Cl-modified (100) Si (2×1 reconstruction, starting termination of one H per dimer atom, 1.7 Cl-for-H substitutions per nm²), recoil ejection of Cl from the surface, kick along the outward normal to the Cl atom, which has 1 Cl-Si bond to the surface and is outermost, 1.18 nm² cell at 0 K by r2SCAN molecular dynamics (remark: this method missed its lab check on differences between elements' cohesive energies; from the kinematics of one elastic head-on hit from behind, so not a sputtering threshold) -> lowest helium ion kinetic energy that can impart the threshold recoil 13.5 eV, lowest neon ion kinetic energy that can impart the threshold recoil 5.34 eV, lowest argon ion kinetic energy that can impart the threshold recoil 4.96 eV, lowest krypton ion kinetic energy that can impart the threshold recoil 5.91 eV, lowest xenon ion kinetic energy that can impart the threshold recoil 7.38 eV, threshold incident electron energy Eth for knock-on ejection 74.4 keV